Cd substituting for Ag in CrAg3Se4 (P-43m) (16.7% Cd) was studied in PBEsol+SOC, where its near-Fermi-level density of states (DOS, window half-width ≈ 0.4 eV) equals 0.362 states/eV per atom, its total spin magnetic moment of the cell equals 3.057 μB, its highest spin magnetic moment among all atomic sites equals 1.933 μB and its maximum on-site orbital magnetic moment (absolute value) equals 0.021 μB.

Within r2SCAN, Hf3Mn2Ir (#123) is found to have a near-Fermi-level density of states (DOS, window half-width ≈ 0.2 eV) of 0.609 states/eV per atom, a spin polarization near the Fermi level of -64.70 % and a highest spin magnetic moment among all atomic sites of 0.533 μB.

Within LDA, a neutral oxygen interstitial in MgV2O2F6 (#5) (33-atom cell, from the pure elements) (remark: doubtful: it includes the strain energy of another functional's geometry) is found to have an energy of formation of 0.82 eV.

The (0001) surface of NiSnO3 (R-3) (9.2 Å film) was studied in PBEsol, where its net magnetic moment μ equals 0.40 μ_B/atom.

The neutral selenium vacancy in a sheet of Nb3Se2 (45-atom cell) was studied in LDA, where its near-Fermi-level density of states (DOS, window half-width ≈ 0.4 eV) equals 0.492 states/eV per atom.

Within SevenNet-l3i5 (machine-learned potential), an arsenic-on-sulfur substitution (site 4 of 4) in Hf2SnS4Se2 (#156) (1 in 16) (remark: doubtful: it includes the strain energy of another functional's geometry) is found to have a substitution energy E_sub of 2.33 eV.

A (10-10) slab of Zn3SeTe2 (#186) (10.9 Å film) was studied in LDA, where its E_vac − E_VBM equals 5.35 eV.

A (10-10) slab of Cs2PbCl6 (#164) (12.6 Å film) was studied in LDA (remark: doubtful: it includes the strain energy of another functional's geometry), where its γ_surf equals 0.17 J m⁻².

A (001) slab of PtCu4 (#87) (7.4 Å film) was studied in PBEsol, where its calculated band gap equals 0.00 eV.

The (100) surface of Co2NiAl (I-4m2) (5.4 Å film) was studied in MACE-MPA-0 (machine-learned potential), where its γ_surf equals 2.23 J m⁻².

Within MACE-MPA-0 (machine-learned potential), TaNb5 (#216) is found to have a bulk modulus B of 181 GPa.

Within optB88-vdW, Co3Ni2AgAl15 (#8) is found to have a calculated band gap of 0.00 eV.

Within SevenNet-0 (machine-learned potential), a manganese-on-aluminum substitution (12-fold site) in epsilon-Fe5Al8 (1 in 16) is found to have a substitution energy E_sub of 0.34 eV.

Within HSE06, a (100) slab of hashemite (BaCrO4) (13.5 Å film) is found to have an E_vac − E_VBM of 6.65 eV.

Within optPBE-vdW, a (100) slab of LuHOSe (#11) (15.2 Å film) is found to have an electron affinity χ of 3.04 eV.

CsNaMg2Sb2 (P4mm) was studied in HSE06, where its calculated maximum gap around the Fermi energy equals 1.397 eV and its calculated E_LUMO − E_HOMO equals 1.397 eV.